First-principles data

RPA@r²SCAN gives B₄AsP₃ in Cm, No. 8 a mixing energy relative to BAs and BP in the P63mc structure of 15.03 meV atom⁻¹.